First-principles data

crystal & space group & theory & result & measured \\
\hline
calcium ferrite-type CaAl2O4 & - & r2SCAN meta-GGA & ρ 4.00 g/cc; energy relative to competing phases 32 meV atom⁻¹; atomization energy per atom 6.24 eV atom⁻¹ & CaAl2O4 (monoclinic, P21/c): density = 2982 kg/m³ \\
RaVSe3 & No. 36 & r2SCAN meta-GGA & TDDFT absorption depth at 30.4 nm 104.7 nm; TDDFT absorption depth at 58.4 nm 10.8 nm; 30.4 nm reflectivity calculated with time-dependent DFT 0.17 %; 58.4 nm reflectivity calculated with time-dependent DFT 16.5 % & - \\
zircon-type ScVO4 & I41/amd & AMSET without the carriers' screening of phonons (r2SCAN's bands fitted to HSE06's, with spin-orbit coupling) & n-type carrier mobility at 900 K computed with AMSET 3 cm² V⁻¹ s⁻¹; n-type PF_max at 900 K calculated with AMSET 2.9 μW/(cm K²); n-type Seebeck coefficient S (10¹⁹ cm⁻³, 900 K, AMSET) -424 uV/K; ZT at optimal n-type doping (T = 900 K, assumed κ_L) 0.21; second-best-axis μ_n at 900 K computed with AMSET 2 cm² V⁻¹ s⁻¹; polar optical phonon scattering rate of electrons in the pure crystal at 900 K 561.3 per ps & - \\
AuIn & No. 221 & G0W0 from r2SCAN & hot-electron lifetime at 2 eV (G0W0) 11.6 fs; electron inelastic mean free path λ at 2 eV in the G0W0 approximation 18.6 nm; electron inelastic mean free path λ at 5 eV in the G0W0 approximation 4.5 nm; G0W0 quasiparticle lifetime of holes 2 eV below the Fermi level 12.3 fs; hole IMFP at 2 eV (G0W0) 15.3 nm & - \\